## antiferrodistortive SrTiO3, V_Sr, charge -1, spin 1/2, about C1 symmetry, nucleus: Sr with 12 O at 2.62 to 2.87 Å, 2.72 Å from the atom with the most spin
PBEsol on HSE06 geometries results
remark: this charge is never the stable one; some of the distortion may be the host's own
C_Q(⁸⁷Sr): 5.59 MHz
N↑ − N↓ in the atom's Voronoi cell: -0.003 electrons